Task: estimate the r2SCAN result for tetragonal AsBiY$_2$ (P4/mmm, tetragonal).
Answer: DOS within ~0.2 eV of E$_F$ 0.081 states/eV per atom, Voigt–Reuss–Hill shear modulus 44.88 GPa, aggregate Young's modulus Y (VRH) 110.4 GPa, elastic stiffness coefficient c$_{11}$ 125.0 GPa, elastic stiffness coefficient c$_{12}$ 57.17 GPa and elastic stiffness coefficient c$_{13}$ 22.15 GPa

Q: What does PBEsol give for Ga2GeO5 (Cmcm)?
A: The onset of the high-absorption region (α ≥ 10/μm) is 4.189 eV, the spectral reflectance at 589 nm is 12.07 %, the index of refraction n for 589 nm light is 2.065, the optical constant k at λ = 589 nm is 0.000, the index of refraction n for 193 nm light is 2.274 and the optical constant k at λ = 193 nm is 0.617.

Q: What does r2SCAN give for tetragonal Ge$_3$Ir$_6$SiW$_2$ (I4mm, tetragonal)?
A: The ρ is 17.01 g/cm³, the mean nearest-neighbour distance is 2.645 angstrom, the lattice parameter along the a axis is 4.013 angstrom, the c is 21.42 angstrom and the avg. 1NN shell distance (Ir site) is 2.810 angstrom.

Task: estimate the rVV10 result for trigonal Mo$_2$Se$_8$Zr (P$\bar{3}$m1, trigonal) (remark: doubtful: the gap is so narrow that the bands may be inverted).
Answer: conduction-band effective mass 0.62 mₑ

Q: What does PBEsol give for monoclinic MgSe$_3$Sn$_2$ (C2/m, monoclinic) (ordered Imm2 structure)?
A: The energy per atom referenced to the Immm atomic arrangement is 0.001 meV per atom.

Q: What does PBEsol give for tetragonal ClO$_4$Rb (P4$_2$/nmc, tetragonal)?
A: The static relative permittivity is 5.4.

Q: What does HSE06 give for cubic Mn3Ga (Fm-3m)?
A: The calculated band gap E$_g$ is 0.00 eV.
As measured, Mn3Ga (tetragonal DO22, I4/mmm) has a band gap of 0 eV (a metal, no gap).

Q: What does PBEsol give for Sr4CaHg (P4/mmm)?
A: The volume per atom is 42.6 Å³ per atom.

Task: estimate the MACE-MPA-0 (machine-learned potential) result for tetragonal GaLa$_2$Ni$_4$Si$_3$ (P$\bar{4}$m2, tetragonal).
Answer: elastic stiffness coefficient c$_{44}$ 55.64 GPa, polycrystalline Poisson's ratio ν (Hill average) 0.302, longitudinal sound velocity v$_l$ (polycrystalline) 4.914 km s⁻¹, transverse acoustic velocity v$_T$ in polycrystalline form 2.618 km s⁻¹ and Debye temperature derived from elastic moduli 341.4 K

Task: estimate the LDA result for tetragonal Mg$_4$RbSb$_3$ (P4/mmm, tetragonal).
Answer: volume per atom 29.7 Å³ per atom

Task: estimate the PBEsol result for trigonal Co$_4$NbTa (P$\bar{3}$m1, trigonal).
Answer: incompressibility 257 GPa

Q: What does HSE06+D3 give for triclinic C$_8$H$_7$BrO$_2$ (P$\bar{1}$, triclinic)?
A: The calculated E$_g$ (direct) is 3.491 eV.

Q: What does PET-OMat-S (machine-learned potential) give for monoclinic Al$_4$CoCu$_4$Ni (Cm, monoclinic) (-0.5% uniaxial deformation along [001])?
A: The volume per atom is 13.2 Å³ per atom.

Q: What does r2SCAN give for tetragonal Al$_4$PtSc$_2$Si$_2$ (I4/mmm, tetragonal)?
A: The DOS within ~0.2 eV of E$_F$ is 0.379 states/eV per atom.

Q: What does HSE06 give for tetragonal Ag$_2$AuIn$_2$ (I4mm, tetragonal)?
A: The volume per atom is 20.2 Å³ per atom.

Task: estimate the HSE06 result for GdCr2Ge2 (I4/mmm) (on the lattice of NpCr2Ge2).
Answer: calculated band gap E$_g$ 0.00 eV

Q: What does r2SCAN give for tetragonal Ag$_2$PtSc (P4/mmm, tetragonal)?
A: The E$_f$ is -0.48 eV per atom.

Task: estimate the SevenNet-l3i5+D3(BJ) (machine-learned potential) result for BaSr2GaO4F (I4/mcm).
Answer: incompressibility 88 GPa

Q: What does PBEsol give for monoclinic Co$_2$Cu$_2$Ni (C2/m, monoclinic) (-2% uniaxial deformation along [010])?
A: The net magnetic moment μ is 0.73 μ_B/atom.

Q: What does MS-PBEl give for LaAuAl (P-6m2)?
A: The DOS within ~0.2 eV of E$_F$ is 0.934 states/eV per atom and the average Fermi velocity is 3.426 10⁵ m/s.

Q: What does r²SCAN+D3(BJ) give for orthorhombic S$_4$VW (Cmm2, orthorhombic)?
A: The DOS within ~0.2 eV of E$_F$ is 0.427 states/eV per atom.

Q: What does PBEsol give for cubic CrCu$_3$Te$_4$ (P$\bar{4}$3m, cubic)?
A: The lattice parameter along the a axis is 5.809 angstrom, the ρ is 6.378 g/cm³ and the mean nearest-neighbour distance is 2.527 angstrom.

Q: What does r2SCAN give for monoclinic AlGa$_7$N$_8$ (Cm, monoclinic)?
A: The conduction-band effective mass is 0.20 mₑ.

Q: What does PET-OMAD-S (machine-learned potential) give for orthorhombic CLu$_3$P (Cmcm, orthorhombic)?
A: The volume per atom is 18.4 Å³ per atom.

Q: What does HSE06+D3 give for rhombohedral HfPtSe$_6$Sn (R3, rhombohedral)?
A: The volume per atom is 25.2 Å³ per atom.

Task: estimate the vdW-DF-cx result for orthorhombic Ag$_3$La$_2$Pd (Pmm2, orthorhombic).
Answer: E$_f$ -0.38 eV per atom

Q: What does MACE-MPA-0 (machine-learned potential) give for tetragonal LuNiP$_2$ (P4/nmm, tetragonal)?
A: The volume per atom is 15.8 Å³ per atom.

Task: estimate the PBEsol result for tetragonal AlHg$_2$LiSe$_4$ (I$\bar{4}$, tetragonal).
Answer: min. optical phonon freq. at Γ (imag. as negative) 28.51 cm⁻¹

Q: What does MACE-MPA-0 (machine-learned potential) give for cubic MgTi$_3$ (Pm$\bar{3}$m, cubic) (remark: without LO-TO splitting)?
A: The highest Γ-point phonon frequency is 269 cm⁻¹.

Q: What does mBEEF give for Co2ZrSi2 (I4/mmm)?
A: The calculated band gap E$_g$ is 0.00 eV.

Task: estimate the MGGAC result for MgSnH6 (P312).
Answer: hole eff. mass (directional harmonic avg.) 0.960 mₑ

Q: What does r²SCAN+D3(BJ) give for TiSOCl6 (P-1) (remark: doubtful)?
A: The conduction-band effective mass is 3.15 mₑ.